| Compound | Symmetry | Functional | Remark | Highest zone-center phonon [cm⁻¹] | measured |
|---|---|---|---|---|---|
| hexagonal O2Ti | P6222, No. 180 | PBE | without LO-TO splitting | 953 | O2Ti (rutile, P42/mnm): highest zone-centre phonon 826 cm⁻¹ (Raman-active B2g mode) |